Computed values

crystal & symmetry & system & functional & remark & result & experiment \\
\hline
ScGaAl$_2$N$_4$ & Pmm2, No. 25 & (001) plane strained biaxially by +1% & PBEsol & - & theoretical bandgap energy 2.6 eV & - \\
CrS (chromium monosulfide) & P6$_3$/mmc, No. 194 & lattice parameters set to CrSe values & LDA & - & N(E) within ~0.2 eV of E$_F$ 0.877 states/eV per atom; ⟨v$_F$⟩ 3.139 10⁵ m/s; near-E$_F$ spin polarization 17.72 %; largest local spin magnetic moment μ$_{spin}$ 2.653 Bohr magnetons & unstrained CrS (monoclinic, C2/c): ordered moment 3.4 μB (for Cr, neutron diffraction) \\
ordered Ca$_{0.25}$Sr$_{0.75}$S & P4/mmm, No. 123 & - & HSE06 & - & theoretical smallest direct gap 3.432 eV & - \\
Sc2WC2 & C2/c & - & MACE-MPA-0 (machine-learned potential) & - & enthalpy of formation -0.5 eV/atom & - \\
Ra$_3$SrTe$_4$ & Cmmm, No. 65 & - & PET-MAD-S 1.6 (machine-learned potential) & without LO-TO splitting & highest optical phonon frequency at Γ 108 cm⁻¹ & - \\
IrSF & P3m1, No. 156 & - & LDA & - & average electron effective mass 1.43 m₀ & - \\
NiIn$_4$ & Pm$\bar{3}$m, No. 221 & - & PBEsol & - & N(E) within ~0.2 eV of E$_F$ 0.535 states/eV per atom; Hill shear modulus 19.61 GPa; VRH Young's modulus 53.08 GPa; single-crystal elastic constant C11 121.1 GPa; single-crystal elastic constant C12 30.01 GPa; single-crystal elastic constant C44 10.24 GPa & - \\
Rh$_4$GaAlSn$_2$ & Pmmm, No. 47 & - & HSE12s & - & Θ$_D$ (elastic) 344.3 K & - \\
Ir$_3$Zn & P4/mmm, No. 123 & - & rev-vdW-DF2 & - & N(E) within ~0.2 eV of E$_F$ 0.711 states/eV per atom; ⟨v$_F$⟩ 4.980 10⁵ m/s & - \\
Rb$_2$WOCl$_5$ & I4mm, No. 107 & [001] axis strained uniaxially by -0.75% & PET-OMat-S (machine-learned potential) & - & mean atomic volume 30 A^3/atom & - \\
Y$_2$Ir$_2$In & Immm, No. 71 & - & optB88-vdW & doubtful: it includes the strain energy of another functional's geometry & enthalpy of formation -0.8 eV/atom & - \\
BeZn$_2$CdSeTe$_3$ & Pm, No. 6 & P = 8 GPa & PBEsol & - & lowest q = 0 optical phonon frequency ν$_{opt}$ (minus sign if imaginary) 14.02 cm⁻¹ & - \\
TiTa$_2$AlC$_2$ & P6$_3$/mmc, No. 194 & - & PBEsol & - & enthalpy of formation -0.7 eV/atom & - \\
ordered MnS$_{0.8}$Se$_{0.2}$ & Cm, No. 8 & - & r2SCAN & not the ground state & lowest q = 0 optical phonon frequency ν$_{opt}$ (minus sign if imaginary) 57.48 cm⁻¹ & - \\
Na$_2$PbSnCl$_6$ & R3, No. 146 & - & r2SCAN & - & orientationally averaged effective hole mass (harmonic average) 1.576 m₀ & - \\
half-Heusler TiIrAs & - & - & optB88-vdW & - & lowest q = 0 optical phonon frequency ν$_{opt}$ (minus sign if imaginary) 198.6 cm⁻¹ & - \\
Al$_7$P$_2$AsSb$_4$ & R3m, No. 160 & - & PBEsol & - & average electron effective mass 0.13 m₀ & - \\
spinel cadmium indate & - & - & r2SCAN & - & lowest q = 0 optical phonon frequency ν$_{opt}$ (minus sign if imaginary) 86.53 cm⁻¹ & - \\
Ba2InPO6 & Fm-3m & - & HSE06 & - & enthalpy of formation -2.3 eV/atom & - \\
PoGa$_2$Se$_4$ & I4/m, No. 87 & - & HSE06 & - & theoretical smallest direct gap 2.619 eV & - \\
Ga$_2$AlBSb$_4$ & P3m1, No. 156 & (0001) biaxial strain, ε$_∥$ = +2%, ε$_⊥$ = 0 & MACE-MPA-0 (machine-learned potential) & - & lowest q = 0 optical phonon frequency ν$_{opt}$ (minus sign if imaginary) 40.11 cm⁻¹ & - \\
LiNbO$_2$ (lithium niobite) & P6$_3$/mmc, No. 194 & (10$\bar{1}$0) plane strained biaxially by -2% & HSE06 & - & theoretical smallest direct gap 2.260 eV; strain-induced change in total energy 9.486 meV/atom; mean in-plane stress (negative in compression) -8.354 GPa & - \\
TiNbSe$_4$ & P$\bar{3}$m1, No. 164 & - & rev-vdW-DF2 & without LO-TO splitting & highest optical phonon frequency at Γ 314 cm⁻¹ & - \\
anatase (titania) & - & +4.5% shear, axes [001] and [100] & r2SCAN+D3(BJ)-ATM & - & average ε$_∞$ 6.015; directionally averaged long-wavelength refractive index 2.453 & unstrained TiO2 (anatase, I41/amd): electronic permittivity 6.25 (single crystal, from square of refractive index), refractive index 2.524 (at 589 nm, mean of principal indices) \\
Ti$_2$GaO & R3m, No. 160 & - & HISS & - & mean atomic volume 12 A^3/atom & - \\
Ga$_4$B$_3$Sb$_7$ & R3m, No. 160 & - & r2SCAN & - & theoretical bandgap energy 0.0 eV & - \\
CsMgZn3P3 & Pmm2 & - & MACE-MPA-0 (machine-learned potential) & - & lowest q = 0 optical phonon frequency ν$_{opt}$ (minus sign if imaginary) 41.39 cm⁻¹ & - \\
bct silicon & I4/mmm, No. 139 & P = 4 GPa & GW (G₀W₀@r2SCAN) & - & theoretical bandgap energy 0.7 eV & Si (diamond structure, Fd-3m) at ambient pressure: band gap 1.1 eV (0 K) \\
TaCuSi$_2$ & P4/nmm, No. 129 & - & r2SCAN & - & N(E) within ~0.2 eV of E$_F$ 0.169 states/eV per atom & - \\
ZrCu3 & P63/mmc & - & r2SCAN & - & theoretical bandgap energy 0.0 eV & - \\
Ti$_5$MoCo$_4$ & P4/mmm, No. 123 & - & MACE-MPA-0 (machine-learned potential) & - & enthalpy of formation -0.3 eV/atom & - \\
stannite silver zinc tin sulfide & - & - & PET-OMat-S (machine-learned potential) & - & mean atomic volume 24 A^3/atom & - \\